[DFT-PBEsol] SmNiRuGe₂ (samarium nickel ruthenium germanide) in I4̄m2, No. 119: aggregate shear-wave velocity VS = 2.727 km/s, Debye temperature ΘD from the average sound velocity = 350.9 K
[SevenNet-l3i5 (machine-learned potential)] MgCu2ZnO4 in C2: aggregate shear-wave velocity VS = 2.344 km/s, Debye temperature ΘD from the average sound velocity = 350.3 K
[DFT-r2SCAN] MgHg₅S₆ (magnesium mercury sulfide) in C222, No. 21: aggregate shear-wave velocity VS = 1.534 km/s, Debye temperature ΘD from the average sound velocity = 175.1 K
[DFT-r2SCAN] intermetallic MnCu₁₄Al in P4/mmm, No. 123: aggregate shear-wave velocity VS = 2.595 km/s, Debye temperature ΘD from the average sound velocity = 380.3 K
[DFT-HSE06] Mn₂Ir₃Ge (manganese iridium germanide) in P3̄m1, No. 164, under 6 GPa: aggregate shear-wave velocity VS = 2.613 km/s, Debye temperature ΘD from the average sound velocity = 363.8 K
[DFT-r2SCAN] intermetallic Pt₂PdNi₃ in P3m1, No. 156: aggregate shear-wave velocity VS = 2.501 km/s, Debye temperature ΘD from the average sound velocity = 352.0 K
[DFT-r2SCAN] Sr3Fe2O4Cl2 in I4/mmm: aggregate shear-wave velocity VS = 3.042 km/s, Debye temperature ΘD from the average sound velocity = 398.3 K
[PET-OMAD-S (machine-learned potential)] CaPd5AlGa in Cmmm: aggregate shear-wave velocity VS = 2.394 km/s, Debye temperature ΘD from the average sound velocity = 320.7 K
[DFT-PBEsol] CdHgSe₈Si₂Tl₄ in P4̄2m, No. 111: aggregate shear-wave velocity VS = 1.272 km/s, Debye temperature ΘD from the average sound velocity = 143.1 K
[DFT-PBEsol] TaGe (tantalum germanide) in Immm, No. 71: aggregate shear-wave velocity VS = 2.549 km/s, Debye temperature ΘD from the average sound velocity = 328.9 K
[DFT-r2SCAN] intermetallic Fe₃CoNi₁₂ in P4/mmm, No. 123: aggregate shear-wave velocity VS = 3.412 km/s, Debye temperature ΘD from the average sound velocity = 512.6 K
[DFT-PBEsol] AlCo₂GaMn₂Pd₂ in P4̄m2, No. 115: aggregate shear-wave velocity VS = 2.857 km/s, Debye temperature ΘD from the average sound velocity = 407.4 K
[DFT-r2SCAN] intermetallic MnFe₂PdPt₂ in P4mm, No. 99 (remark: not the ground state): aggregate shear-wave velocity VS = 2.475 km/s, Debye temperature ΘD from the average sound velocity = 340.5 K
[DFT-PBEsol] BaFeRhO₆ (barium iron rhodium oxide) in P312, No. 149, under 1.5 GPa (remark: doubtful): aggregate shear-wave velocity VS = 2.686 km/s, Debye temperature ΘD from the average sound velocity = 376.8 K
[SevenNet-0 (machine-learned potential)] CdSnP2 in Amm2: aggregate shear-wave velocity VS = 1.671 km/s, Debye temperature ΘD from the average sound velocity = 188.4 K; vs expt.: CdSnP2 (chalcopyrite, I-42d): Debye temperature 264 K
[DFT-PBEsol] intermetallic V₂CrIr₉ in P4/mmm, No. 123: aggregate shear-wave velocity VS = 3.521 km/s, Debye temperature ΘD from the average sound velocity = 486.2 K
[DFT-PBEsol] Ba₂Cu₂Cd₂Te₅ (barium copper cadmium telluride) in C2/m, No. 12: aggregate shear-wave velocity VS = 1.613 km/s, Debye temperature ΘD from the average sound velocity = 171.8 K
[DFT-PBEsol] intermetallic Pu₂Pt₂Pb in P4/mbm, No. 127: aggregate shear-wave velocity VS = 1.500 km/s, Debye temperature ΘD from the average sound velocity = 179.2 K
[DFT-PBEsol] intermetallic NbPt₂Ni in I4/mmm, No. 139, lattice parameters set to HfPt₂Ni values: aggregate shear-wave velocity VS = 2.619 km/s, Debye temperature ΘD from the average sound velocity = 353.7 K
[DFT-r2SCAN] Rb₂LaYO₄ (rubidium lanthanum yttrium oxide) in P2/m, No. 10: aggregate shear-wave velocity VS = 2.881 km/s, Debye temperature ΘD from the average sound velocity = 361.4 K
[DFT-r2SCAN] KSnH (potassium tin hydride) in P2₁/m, No. 11: aggregate shear-wave velocity VS = 1.800 km/s, Debye temperature ΘD from the average sound velocity = 197.1 K
[PET-OMat-S (machine-learned potential)] Ag2CdSiSe2Te2 in Pc: aggregate shear-wave velocity VS = 1.643 km/s, Debye temperature ΘD from the average sound velocity = 178.1 K
[MACE-MPA-0 (machine-learned potential)] AuZnAs (gold zinc arsenide) in P4̄2m, No. 111: aggregate shear-wave velocity VS = 0.899 km/s, Debye temperature ΘD from the average sound velocity = 112.2 K
[PET-OMAD-S+D3(BJ) (machine-learned potential)] Be₃STe₃Zn in Ima2, No. 46: aggregate shear-wave velocity VS = 2.701 km/s, Debye temperature ΘD from the average sound velocity = 326.1 K
[DFT-r2SCAN] YAgS₂ (yttrium silver sulfide) in C2/m, No. 12: aggregate shear-wave velocity VS = 2.053 km/s, Debye temperature ΘD from the average sound velocity = 240.0 K
[DFT (LDA)] SrPb₂Te₃ (strontium lead telluride) in Immm, No. 71: aggregate shear-wave velocity VS = 1.839 km/s, Debye temperature ΘD from the average sound velocity = 188.9 K
[DFT-PBEsol] CeRuBiO (cerium ruthenium bismuth oxide) in P4/nmm, No. 129: aggregate shear-wave velocity VS = 1.876 km/s, Debye temperature ΘD from the average sound velocity = 234.8 K
[PET-OMat-S (machine-learned potential)] TlInSn2Bi2 in Cm: aggregate shear-wave velocity VS = 1.007 km/s, Debye temperature ΘD from the average sound velocity = 108.7 K
[PET-MAD-S 1.6 (machine-learned potential)] intermetallic Hf₂Zr₂Pt₃Au in P1, No. 1: aggregate shear-wave velocity VS = 1.691 km/s, Debye temperature ΘD from the average sound velocity = 211.0 K
[PET-OMAD-S (machine-learned potential)] Y2SnTe4 in P-1, P-1 order: aggregate shear-wave velocity VS = 1.700 km/s, Debye temperature ΘD from the average sound velocity = 175.5 K
[DFT-r2SCAN] B₄P₃Sb in Amm2, No. 38: aggregate shear-wave velocity VS = 5.852 km/s, Debye temperature ΘD from the average sound velocity = 809.4 K
[DFT-HSE06] AsNO in I2₁2₁2₁, No. 24: aggregate shear-wave velocity VS = 2.880 km/s, Debye temperature ΘD from the average sound velocity = 383.9 K